- alpha-quartz O2Si (P3_221), Hf–F complex (Hf_Si–F_i), total magnetization (μB): 1 for q = 0, 0 for q = -1, metastable minimum for q = -1: DD-r2SCAN (remark: such barriers missed their lab check, and real ones can be far lower) classical capture barrier from the configuration-coordinate curves (electron capture at charge 0) 2.31 eV, Marcus capture barrier (hole capture at charge -1) 0.37 eV
- amorphous In-Ga-Zn oxide (In:Ga:Zn = 2:1:3), O atom (bonded to 4 Zn; 3.12 Å from the defect) at an O vacancy (charge 0; the missing O was bonded to 1 In, 1 Ga and 2 Zn; nearest metals Zn at 1.6 Å, Zn at 1.6 Å, In at 2.0 Å, Ga at 2.3 Å and Zn at 3.3 Å): r²SCAN (remark: such values missed their lab check; a learned potential made the glass) quadrupole coupling C_Q of ¹⁷O -2.86 MHz, field-gradient asymmetry η 0.21
- zinc blende CSi, interstitial Mn atom (Mn_i), q = +1, defect density 1×10²⁰ cm⁻³, without phonon-carrier scattering: PBEsol (partly with r2SCAN force constants) + T-matrix and Boltzmann transport (remark: the same calculation in r2SCAN missed its lab check on dopants that give free carriers; the defect's scattering is probably a little low) mean phonon-defect scattering rate (2 THz) 0.36 ns⁻¹, mean phonon-defect scattering rate (3 THz) 2.1 ns⁻¹, mean phonon-defect scattering rate (4 THz) 7.5 ns⁻¹, mean phonon-defect scattering rate (6 THz) 39 ns⁻¹, mean phonon-defect scattering rate (8 THz) 110 ns⁻¹, mean phonon-defect scattering rate (12 THz) 120 ns⁻¹
- a single Sn adatom on bare AlN(10-10): transition-state theory on PBEsol with r2SCAN+rVV10's prefactor (remark: the same calculation in r2SCAN+rVV10 missed its lab check on barriers; assumes that the spin changes freely along the path) rate per path of hopping in the second easiest direction (25 °C) 3.5e-14 s⁻¹, rate per path of hopping in the second easiest direction (100 °C) 6.8e-09 s⁻¹, rate per path of hopping in the second easiest direction (250 °C) 0.0073 s⁻¹, rate per path of hopping in the second easiest direction (400 °C) 16 s⁻¹
- Pd2Si (P-62m), interstitial Co: r²SCAN (remark: not checked against measurements) solution energy (against bulk Co) 0.80 eV
- a-Si2N2O slab carrying 1.7 NH2, 3.4 OH and 3.4 NH per nm² of surface, etch step (*NH)2(*O)Si(OH) + HF(g) → (*NH)2SiF(OH) + *OH (HF breaking the Si-O back bond), Si center, neighbors before reaction O (1.62 Å), O (1.66 Å), N (1.70 Å) and N (1.73 Å), scission of the 1.66 Å bond, 1.18 nm² cell: rev-vdW-DF2//r2SCAN+rVV10 (remark: r2SCAN+rVV10 missed its lab check on barriers; a higher saddle may lie on the way; its edge-sharing tetrahedra may be unusually reactive; one patch of a glass that a learned potential made; one site of one small amorphous model; the surface is metastable, as it has a lower form) activation barrier (from the adsorbed state) 1.73 eV, transition-state energy (relative to the separated reactants) 0.87 eV
- amorphous In-Ga mixed oxide with a molar In-to-Ga ratio of 1:1, O atom (bonded to 2 In and 1 Ga; 3.12 Å from the defect) at an O vacancy (charge 0; the missing O was bonded to 1 In and 2 Ga; nearest metals Ga at 1.5 Å, In at 1.6 Å, Ga at 2.6 Å, Ga at 3.3 Å and In at 3.4 Å): LAK on r2SCAN geometries (remark: such values missed their lab check; a learned potential made the glass) quadrupole coupling C_Q of ¹⁷O 4.68 MHz
- Si(100)-(2×1), with one H on each dimer atom, band of the symmetric N-C stretch of CH2 bonded to C and N (mixed with the antisymmetric Hf-N stretch of N bonded to two C and Hf; skeletal bend at N bonded to two C and Hf; the lower in wavenumber of 2 such; one mode per cell) at the reacting site after the step Si-H* + Hf(NEt2)4 → Si-Hf(NEt2)3* + HNEt2, 1.2 nm² cell: r2SCAN+rVV10 (remark: the product may have lower forms) harmonic wavenumber 568 cm-1, harmonic wavenumber with D in place of H 500 cm-1
- reaction IrCl3* → IrCl2* + Cl* on Si-terminated IrSi(011) (axes b < a < c) precovered with 19.1 Ir per nm², periodic surface cell of 1.57 square nanometres: harmonic transition-state theory on rev-vdW-DF2 (remark: this method missed its lab check on clean surfaces' barriers; the surface itself rearranges; an adsorbed state may be short-lived; it may split as it lands; may be too fast, as any rise to the separated fragments isn't counted) log10 of the forward rate constant in s⁻¹ (200 °C) 11.9, log10 of the forward rate constant in s⁻¹ (300 °C) 12.0, log10 of the forward rate constant in s⁻¹ (400 °C) 12.1
- bixbyite In2O3 (Ia-3), interstitial N, charge +2, spin 1/2, about C1 symmetry, nucleus: In with 5 O at 2.11 to 2.16 Å, 3.28 Å from the atom with the most spin: DD-PBE0 on HSE06 geometries quadrupole coupling eQVzz/h of ¹¹⁵In 241 MHz, net spin on the atom (in its Voronoi cell) 0.005 electrons
- solid Mg(C13H19N2)2 (C13H19N2 has SMILES CC(C)N=c1cccccc1[N-]C(C)C), molecular crystal, space group P21/c, 4 formula units per primitive cell: r2SCAN+rVV10//rev-vdW-DF2 (remark: the same calculation in rev-vdW-DF2 missed its lab check on differences between like compounds) static sublimation energy (no vibrations) 174.0 kJ/mol, sublimation enthalpy at 298 K (estimated as the static energy minus 2RT) 169.0 kJ/mol
- a free-standing (001) film of 6 cation layers cut from θ (C2/m) Al2O3, indexed on a 11.8 × 2.9 × 5.6 Å cell, bare: PBEsol on r2SCAN+rVV10 geometries (remark: not checked against measurements) surface energy (mean of both faces) 1.9 J/m2, energy relative to the bulk α (corundum, R-3c) phase 435.6 meV per cation
- Al(CH3)3I* on Al/Cu-terminated η2-CuAl(001), Miller indices in the b < c < a setting: RPBE//rev-vdW-DF2 (remark: the same calculation in rev-vdW-DF2 missed its lab check) formation energy (against Al(s), CH4(g), HI(g) and H2(g)) 0.45 eV
- Cl loss from TiCl4* to give TiCl3* and Cl* on the Al-terminated (110) facet of Al3Ti already carrying 17.1 H adatoms per nm², periodic surface cell of 1.4 square nanometres: harmonic transition-state theory on RPBE//rev-vdW-DF2 (remark: the search may have missed a lower arrangement of the layer; may be too fast, as any rise to the separated fragments isn't counted) log10 of the reaction probability per collision from the gas (300 °C, if the layer doesn't block it) -5.9
- O vacancy with 2 N in place of 2 O beside it near the interface of orthorhombic Hf0.5Zr0.5O2(100) on amorphous Al2O3, z = 0.7 Å into amorphous Al2O3, with z = 0 at interface 1: HISS (remark: one site in one model; a lower structure may be missing; not checked against measurements) passivation reaction energy (negative if exothermic) exchanging atoms with N2 molecules and O2 molecules (Fermi level at mid-gap of orthorhombic Hf0.5Zr0.5O2) 9.19 eV
- hexagonal BN, B–Mg complex (B_N–Mg_B), at the measured lattice, charge +2, spin 1/2, about Cs symmetry, nucleus: B with 3 N at 1.53 to 1.62 Å, part of the defect and with the most spin: HSE06 (remark: in a test radical the isotropic part was over 25% off the all-electron value) isotropic ¹¹B hyperfine coupling a 171 MHz, axial ¹¹B hyperfine coupling b (A∥ = a + 2b) 30.2 MHz
- rutile O2Ti (P4_2/mnm), Tc replacing Ti (Tc_Ti), charge -2, spin 3/2, about Cs symmetry, nucleus: O with 2 Ti at 1.86 to 1.94 Å and 1 Tc at 2.05 Å, 2.05 Å from the atom with the most spin, mean of 2 alike: PBEsol on HSE06 geometries (remark: this charge is never the stable one) isotropic ¹⁷O hyperfine coupling a -0.40 MHz, axial ¹⁷O hyperfine coupling b (A∥ = a + 2b) -1.85 MHz, quadrupole coupling eQVzz/h of ¹⁷O -2.63 MHz, net spin on the atom (in its Voronoi cell) 0.045 electrons
- iron-doped wurtzite AlN (8.33% of cation sites), zero external stress, single Al44Fe4N48 SQS cell, concerted ferroelectric switching via layered hexagonal geometry: r2SCAN+rVV10 (remark: an electronic state is unsure) mean travel of the anions relative to the cations 1.181 Å, effective charge of an anion over its travel -2.97 e
- amorphous In-Zn mixed oxide with a molar In-to-Zn ratio of 1:2, Zn atom (bonded to 4 O and 1 H; to 4 O without the defect; 2.13 Å from the defect) at an O vacancy holding one H (charge +1; as H on metal; the missing O was bonded to 2 In and 2 Zn; nearest metals Zn at 2.0 Å, In at 2.1 Å, Zn at 2.1 Å, In at 2.5 Å and Zn at 2.9 Å): r²SCAN (remark: not checked against measurements; a learned potential made the glass; without the cell's charged background, about 0.2 eV higher per unit of positive charge; with the core hole its sign may differ) initial-state Zn 1s binding-energy shift (relative to its element's mean in the defect-free film) 0.14 eV, initial-state Zn 1s binding-energy shift (relative to the same atom without the defect) 0.35 eV
- amorphous In-Zn oxide (In:Zn = 2:1), In atom (bonded to 6 O at 2.07 to 2.33 Å), defect-free, quenched sample 6: LAK on r2SCAN geometries (remark: such values missed their lab check, which had only other elements; a learned potential made the glass) quadrupole coupling C_Q of ¹¹⁵In 170 MHz
- Cu substituting for Si at the coincidence interface of B20 CoSi(001) with Ta-terminated WC-type TaN(0001), one solute atom per 1.54 nm², matched at 8:21 surface cells, rotated by 0°, TaN strained by -0.5% and -1.5%: r²SCAN (remark: this method missed its lab check; an idealized interface, with no sites tried inside the TaN; r2SCAN probably overstates its magnetism; the host has moments that may be an artifact; the interface was relaxed in a higher electronic state; the conductor would break within itself first) Rice-Wang change in the work of separation per solute atom (negative if embrittling) (solute on the TaN fracture surface) 1.30 eV, change in the work of separation per area (solute on the TaN fracture surface) 0.14 J/m²
- hexagonal La2O3 (P-3m1), Co on La's site, net spin 6 μB at charge +2 and 5 μB at charge +1: HISS (remark: the same atoms are lower as another defect; the spin is unsure; the host itself traps this carrier about as well; this method missed its lab check) transition level above valence band (+2/+1) 1.18 eV, transition level below conduction band (+2/+1) 4.72 eV
- Si40O70 model of amorphous SiOₓ with x = 1.75, one N2 molecule, at one cell's bottleneck, in a ring of 7 Si and 7 O atoms, centred 1.9 Å from the nearest atom of the undisturbed glass, closest contact N to O 2.51 Å, at the transition state: r2SCAN+rVV10 (remark: the glass is a bond-switching model) harmonic wavenumber of the guest with the glass held still (highest mode) 2490 cm-1, harmonic wavenumber of the guest with the glass held still (2nd highest mode) 300 cm-1, harmonic wavenumber of the guest with the glass held still (3rd highest mode) 250 cm-1, harmonic wavenumber of the guest with the glass held still (4th highest mode) 190 cm-1, harmonic wavenumber of the guest with the glass held still (5th highest mode) 180 cm-1
- vitreous WO3, reaction W-O + H2O → W-OH + H-O of one molecule with one W-O bond, for one representative 1.94 Å W–O bond, attacked W coordinated by 6 O, leaving O by 2 W, W–O–W angle 121°: rev-vdW-DF2 on r2SCAN+rVV10 geometries (remark: barely checked against measurements; a learned potential made the glass; other bonds change too; its cells are open ones, with large voids; probably about 0.2 eV too low, to judge by coupled cluster on molecules; the search is unsure in glasses with a metal; the highest of 2 saddles; includes the molecule's move from another atom, where it may react more easily; a higher saddle may lie on the way) activation barrier (from the molecule's lowest state beside the bond) 1.33 eV
- GaN, Ir replacing Ga (Ir_Ga), charge +1, spin 1/2, about Cs symmetry, nucleus: Ir with 4 N at 1.97 to 2.00 Å, part of the defect and with the most spin: r2SCAN on HSE06 geometries (remark: transition-metal guests' couplings missed their lab check; the orbital term is left out, and may be large; the isotropic part lacks core polarization; in a test radical the isotropic part was over 25% off the all-electron value) axial ¹⁹³Ir hyperfine coupling b (A∥ = a + 2b) 22.0 MHz
- bare (-111) surface of monoclinic HfO2, F atom (bonded to Cl) of intact adsorbed ClF3, areal coverage of 0.76 per square nanometer: r2SCAN+rVV10 (remark: at best metastable, as a reacted form is lower) bond length F-Cl 1.73 Å, height above the adsorbate-free surface's top heavy atom 3.1 Å
- third transition state in the aqueous cleavage of the Hf-O bond of Hf(OH)3-OZr(OH)3 (a cluster model of doped or mixed HfO2) by HF2⁻, 3 further explicit waters, etchant at 1 mol/L, a path on which the metal first binds the new group; at this point: Hf-O breaks: B3LYP-D4/C-PCM Hf-O distance (bond to the leaving group) 2.916 Å, magnitude of the imaginary frequency 84 cm-1
- gaseous Ni(CO)3, name: tricarbonylnickel: G0W0@ωB97X-D3(BJ)//ωB97X-D3(BJ) (remark: not checked against measurements) binding energy of occupied level 1 (counted from the highest, with levels of like energy grouped) 8.3 eV, binding energy of occupied level 2 (counted from the highest, with levels of like energy grouped) 8.5 eV, binding energy of occupied level 3 (counted from the highest, with levels of like energy grouped) 8.7 eV, binding energy of occupied level 4 (counted from the highest, with levels of like energy grouped) 15.0 eV, binding energy of occupied level 5 (counted from the highest, with levels of like energy grouped) 16.2 eV, binding energy of occupied level 6 (counted from the highest, with levels of like energy grouped) 16.4 eV
- Al2O3 (amorphous) contacted on both sides by TaN(001), Al atom (bonded to 5 O at 1.84 to 2.15 Å and 1 N at 2.00 Å; 1.9 Å into the amorphous Al2O3 from the electrode's outer plane) in a stack: r²SCAN (remark: one small model of the interface; the stack has a lower, rebuilt form) Bader charge of Al (ground state) 2.58 e, gain of electrons on the atom with a core hole (in the bands within about 1 eV of the Fermi level) 0.02
- gaseous Y(OH)(OEt)2, name: diethoxo(hydroxo)yttrium: binary-encounter-Bethe (BEB) theory on Hartree-Fock orbitals with an ωB97M-V threshold (remark: not checked against measurements) total electron-impact ionization cross section at 70 eV 19.9 Å², total electron-impact ionization cross section at 100 eV 19.9 Å², total electron-impact ionization cross section at 200 eV 16.3 Å², total electron-impact ionization cross section at 500 eV 9.81 Å², total electron-impact ionization cross section at 1000 eV 6.01 Å²
- Zn/La co-doped BaTiO3 perovskite (1 Zn replacing Ti and 2 La replacing Ba per 8 f.u.), lowest-energy arrangement identified, zero stress, space group Cm (No. 8): DD-PBE0 on r2SCAN+rVV10 geometries (remark: not checked against measurements) calculated band gap 3.5 eV
- ordered Hf0.5Zr0.5O2 (Pc), Sr replacing Hf (Sr_Hf), net magnetization 0 μB (q = 0), 1 μB (q = -1): DD-r2SCAN (remark: a lower electronic state was found; one charge is never the lowest (negative U); such values missed their lab check) relaxation energy (charge 0, from the geometry of charge -1) 2.30 eV, Huang Rhys factor (charge 0, from the geometry of charge -1) 61, effective phonon energy (charge 0, along the 0/-1 configuration coordinate) 35 meV, effective phonon energy (charge -1, along the 0/-1 configuration coordinate) 25 meV